{"compound": "C1 Sn7", "space_group": "P-43m, cubic", "method": "MACE-MPA-0 (machine-learned potential)", "enthalpy of mixing ΔH_mix with respect to pure Fd-3m tin and Fd-3m carbon [meV per atom]": 328.9}
{"compound": "C7 Sn1", "space_group": "P-43m, cubic", "method": "DFT-LDA", "remark": "doubtful: it includes the strain energy of another functional's geometry", "enthalpy of mixing ΔH_mix with respect to pure Fd-3m tin and Fd-3m carbon [meV per atom]": 1296}